We ran PBE on CrNbO4 in Cmmm (non-spin-polarized) and found that its unit-cell parameter a is 6.620 Å, its b is 6.679 Å, its c-axis length is 2.918 Å, its crystal density is 5.377 g/cm^3 and its average distance from each atom to its closest neighbor is 1.959 Å.
We ran PBEsol on WC-type MoN (remark: without LO-TO splitting) and found that its ω_max(Γ) is 508 cm-1.
We ran SevenNet-l3i5+D3(BJ) (machine-learned potential) on MgZnO2 in P3m1 and found that its structural energy difference relative to the Cm form is -2.28 meV/atom.
When Au7Cu in C2/m is calculated with MACE-MPA-0 (machine-learned potential), the polycrystalline shear modulus in the Voigt-Reuss-Hill approximation is 21.66 GPa and the E_VRH is 61.66 GPa.